Calculated properties

hybrid DFT (HSE06) run on 4H-silicon carbide in P6₃mc, substitutional cobalt impurity at the silicon site, 4H polytype, charge 0, spin 1/2, on the hexagonal site of Si, about Cs symmetry, nucleus: C with 3 Si at 1.87 to 1.89 Å and 1 Co at 1.93 Å, 1.93 Å from the atom with the most spin, mean of 2 alike (remark: may be spin-contaminated) finished: isotropic HFCC for ¹³C = -39.1 MHz, dipolar part of the ¹³C hyperfine interaction, (A∥ − A_iso)/2 = -14.2 MHz, N↑ − N↓ in the atom's Voronoi cell = -0.155 electrons, PAW-sphere s spin population of the atom = -0.009 electrons, site-projected net spin of p character (PAW sphere) = -0.095 electrons
r2SCAN on HSE06 geometries run on diamond (carbon), oxygen–vacancy pair, charge -2, spin 1, about Cs symmetry, nucleus: C with 4 C at 1.54 to 1.55 Å, 5.14 Å from the atom with the most spin, mean of 2 alike (remark: in a test radical the isotropic part was over 25% off the all-electron value) finished: isotropic HFCC for ¹³C = 14.9 MHz, dipolar part of the ¹³C hyperfine interaction, (A∥ − A_iso)/2 = 1.82 MHz